First-principles data

* amorphous SiO2 with 4.1 OH per nm², N atom (in a molecule with no bond to the surface; bonded to H, N and C) of intact adsorbed benzotriazole, coverage 0.69 per nm²: r2SCAN ΔSCF on r2SCAN+rVV10 geometries (remark: its lab check passed, but had no case like this; one small patch, and a learned potential made the glass; the surface is metastable, as it has a lower form) N 1s XPS binding energy referred to the vacuum level of the surface before adsorption and calibrated to a single measured peak 407.00 eV
* amorphous InGaZnO4 of low density (5.24 g/cm³), Zn atom (bonded to 4 O; 3.29 Å from the defect) at interstitial H (charge -1; as H on metal; nearest metals Ga at 1.6 Å, Zn at 3.1 Å, Zn at 3.2 Å, Ga at 3.2 Å and Zn at 3.3 Å): r2SCAN (remark: not checked against measurements; a learned potential made the glass; usually not the lowest form at this charge; without the cell's charged background, about 0.2 eV higher per unit of positive charge; with the core hole its sign may differ) initial-state Zn 1s binding energy relative to the average for zinc in the defect-free film -0.43 eV, defect-induced initial-state shift in the Zn 1s binding energy of the same atom -0.13 eV
* W adatom on Ru(10-10): transition-state theory on PBEsol (remark: the same calculation in r2SCAN+rVV10 missed its lab check on barriers) adatom hop rate per path along the easy diffusion direction at 25 °C 69000 s⁻¹, adatom hop rate per path along the easy diffusion direction at 100 °C 2.4e+06 s⁻¹, adatom hop rate per path along the easy diffusion direction at 250 °C 1.3e+08 s⁻¹, adatom hop rate per path along the easy diffusion direction at 400 °C 1.2e+09 s⁻¹
* polar o-phase (Pca21) HfO2 (001) film with 12 layers of metal ions and vacuum on both sides, polar axis c, with 2 H2O taken up on each face and 1 × (H⁺ taken off on the positive face and H⁺ added on the negative face) per 26 Å² cell: r2SCAN on r2SCAN+rVV10 geometries (remark: not checked against measurements) E_surf (mean of both faces, relative to the crystal and free H2O at 0 K) -0.2 J/m², formation energy relative to monoclinic P21/c bulk and gas-phase H2O at 0 K 32.2 meV per cation, total energy of the corresponding bulk phase relative to the bulk m-phase (P21/c) 61.7 meV per cation